Simulation summary

[LC-ωPBE-D3(BJ)/SMD//B3LYP-D4] etch reaction in which HF in water breaks the Zn-O bond of Zn(OH)(H2O)2-OGa(OH)2(H2O) (a cluster mimicking IGZO, ITO or another oxide of In, Ga, Zn or Sn), 3 additional explicit water molecules, 1 M etchant, pathway in which the metal first binds the incoming group (remark: this method missed its lab check; the metal has fewer neighbors than in many solids, so may react far more easily than its film; the metal may hold too few waters; ωB97M-V's barriers on metals are below measured ones; forms with a further bridge, which can be much lower, were left out): Gibbs energy barrier at 25 °C (largest rise from the reactants or any minimum reached first) = 33.9 kJ/mol, log10 of the Eyring rate per bond in s⁻¹ (25 °C, 1 mol/L of etchant) = 6.9
[r2SCAN on r2SCAN+rVV10 geometries] pristine Co(0001), surface Co atom (bonded to 9 Co, and to N and 2 Si of the adsorbate; level with the adsorbate-free surface's top heavy atom) beside intact adsorbed trisilylamine, adsorbed at an areal density of 1.19/nm² (remark: at best metastable, as a reacted form is lower): Bader charge of Co (ground state) = 0.17 e, Bader charge of Co (with the core hole, counting its charge) = 0.04 e, local spin moment of Co (ground state) = 1.88 μB, local spin moment of Co (with the core hole) = 0.54 μB
[HSE06 on r2SCAN+rVV10 geometries] indium- and gadolinium-codoped wurtzite AlN, with 4.17% and 4.17% of cation sites occupied, respectively, stress-free, one Al44In2Gd2N48 SQS, most favourable unconstrained ferroelectric reversal path identified in a cell of 48 f.u. (remark: 4f levels left out): computed band gap (at the transition state) = 4.37 eV
[harmonic transition-state theory on optB88-vdW//rev-vdW-DF2] the reaction Si3H8* → SiH3SiH2SiH2* + H* on Si-terminated MnP-type RhSi(011) (axes b < a < c) precovered with 8.8 Cl per nm², 1.58 nm² cell (remark: the same calculation in rev-vdW-DF2 missed its lab check on clean surfaces' barriers; the barrier may be too low, as DFT didn't follow the whole path): log10 of the forward rate constant in s⁻¹ (200 °C) = 12.6, log10 of the forward rate constant in s⁻¹ (300 °C) = 12.7, log10 of the forward rate constant in s⁻¹ (400 °C) = 12.7, log10 of the backward rate constant in s⁻¹ (300 °C, per site at unit coverages) = 2.5, log10 of the reaction probability per collision from the gas (300 °C, if the layer doesn't block it) = -1.5
[r2SCAN+rVV10//rev-vdW-DF2] SiH2I2(ads) → SiH2I(ads) + I(ads) on Si-terminated tetragonal WSi2(112), CO-precovered at 9.6 nm⁻², slab cell with a surface area of 1.24 nm² (remark: the same calculation in rev-vdW-DF2 missed its lab check on clean surfaces' barriers; the layer has a lower arrangement that the search missed; the barrier may be too high, as the path starts above the reactants' lowest state; the surface itself rearranges; counts from the reactant's rearranged layer; the top may be too high, as its layer is in a higher form than the reactant's; the search may have missed a lower arrangement of the layer; may include a further rebuilding of the surface; the layer is metastable; only an estimate, as no saddle converged; it binds differently on the clean surface): energy of the transition state less that on the clean surface, both relative to the gas = 1.67 eV
[DD-PBE0 on HSE06 geometries] monoclinic ZrO2 [P21/c], Nb on Zr's site next to a vacancy of O, charge 0, spin 1/2, on the O site with 4 Zr at a mean 2.21 Å, about C1 symmetry, nucleus: Zr with 7 O at 2.05 to 2.27 Å, 3.57 Å from the atom with the most spin (remark: hardly checked against measurements for such a metal; the isotropic part is numerically unsure by about 3 MHz; the isotropic part lacks core polarization): isotropic ⁹¹Zr hyperfine coupling a = -5.13 MHz
[r2SCAN with semicore states] a-In2O3, In atom (bonded to 5 O at 2.09 to 2.22 Å), sample 5, generated by quenching, no defect introduced (remark: such values missed their lab check, which had only other elements; a learned potential made the glass): quadrupole coupling C_Q of ¹¹⁵In = -178 MHz
[r2SCAN on r2SCAN+rVV10 geometries] As2Se3 (amorphous), one CO molecule, at the minimum-energy site of one simulation cell, centre 2.88 Å from the closest atom of the guest-free glass, closest contact O···Se = 3.19 Å (remark: not checked against measurements; a learned potential made the glass): solution energy (from the free gas, negative if bound) = 0.10 eV